First-principles data

BEEF-vdW gives the Au-Cu-Al compound Au7CuAl2 (I4/mmm) a density of states within about 0.4 eV of the Fermi level of 0.309 states/eV per atom.
r2SCAN+D3(BJ)-ATM gives an arsenic-on-tellurium substitution (next to 3 Re) in TaRe3S4Te4 (R3m) (on 1 of 16 sublattice sites) a density of states within about 0.4 eV of the Fermi level of 0.392 states/eV per atom.